Computed values

SevenNet-l3i5 (machine-learned potential) predicts that tetragonal VW₃Cr₄ [No. 123] has an elastic tensor component C44 of 90.73 GPa, a Poisson's ratio (Voigt–Reuss–Hill average) of 0.379, a speed of sound (longitudinal, polycrystalline) of 5.576 km s⁻¹, a polycrystalline transverse sound velocity of 2.461 km s⁻¹ and a Debye characteristic temperature from elastic data of 349.9 K.
HSE06 predicts that a neutral Co vacancy (next to 4 Co, 2 Nb, 4 Ru and 2 Ta) in Ta2NbRu4Co5 [Pm] (24-atom cell, from the pure elements) (remark: doubtful: it includes the strain energy of another functional's geometry) has an energy of formation of 1.72 eV.
rVV10 gives a sheet of CoBr2 [P-3m1] (1 layer) a VBM depth below vacuum of 6.19 eV.
GAM gives tetragonal LaPtAuAl₂ [No. 129] (remark: doubtful: it includes the strain energy of another functional's geometry) a formation energy from the elements of -0.46 eV per atom.
r²SCAN+D3(BJ) predicts that a sheet of HfSSe [P21/m] (2 layers) has an average nearest-neighbor distance ⟨dNN⟩ of 2.569 Å, a thickness excluding van der Waals radii of 9.353 Å and an average spacing between neighboring layers of 6.094 Å.
HSE06 gives a (110) film of Ti5In4 (about 7 Å thick) a density of states within about 0.2 eV of the Fermi energy of 0.685 states/eV per atom.
r²SCAN gives a tetragonal TaRuO₄(110) slab [No. 109] (9.6 Å film) a total magnetic moment per atom of 0.17 μ_B/atom.
PBEsol predicts that the (110) surface of LaRhGe [I41md] (4.6 Å film) has a density of states within about 0.2 eV of the Fermi energy of 0.905 states/eV per atom.
HSE06+D3(BJ) predicts that an antimony atom occupying a molybdenum lattice site (Sb_Mo) (next to 4 S and 2 Se) in triclinic MoVS₃Se [No. 1] (1 in 4) has a density of states within about 0.4 eV of the Fermi energy of 0.290 states/eV per atom.
HSE06 predicts that neutral hafnium on the palladium site (Hf_Pd) (12-fold site) in rhombohedral Hf₃Pd₄ [No. 148] (28-atom cell) has a density of states within about 0.4 eV of the Fermi energy of 0.560 states/eV per atom.
r²SCAN predicts that orthorhombic VZn₃Pt₅ [No. 44] has a density of states within about 0.4 eV of the Fermi energy of 0.612 states/eV per atom.
PBEsol+DMFT gives a tetragonal TaNbIn(100) slab [No. 107] (3.5 Å film) a largest long-lived d-shell local moment in the paramagnetic state of 0.199 μB, a largest unscreened (instantaneous) d-shell local moment of 1.784 μB and a mass enhancement factor of 1.067.
DD-r²SCANH gives a bismuth atom occupying a silicon lattice site (Bi_Si) in tetragonal AgCuCdSiTe₄ [No. 82] (1 in 5) a computed widest DOS gap near the Fermi level EF of 0.621 eV, a computed E_gap (HOMO-LUMO) of 0.500 eV, a net spin magnetic moment per cell of 1 μB and a maximum atom-resolved spin moment of 0.101 μB.
r²SCAN-L predicts that MgNi6As3P [P-6m2] (remark: doubtful: it includes the strain energy of another functional's geometry) has a formation energy referenced to the P-6m2 phases of MgNi₆As₄ and MgNi₆P₄ of -6.733 meV/atom.
PBEsol predicts that a neutral hafnium vacancy (V_Hf) (13-fold site) in tetragonal Hf₅Bi₄ [No. 87] (27-atom cell) has a density of states within about 0.4 eV of the Fermi energy of 0.910 states/eV per atom.
HSE06 predicts that a tetragonal LaBiO₂Te(100) slab [No. 107] (8.1 Å film) has a computed band-gap energy of 2.07 eV.